Calculated properties

Pt$_2$AgGe$_4$ (space group C2/m) by r²SCAN -> bulk modulus 102 GPa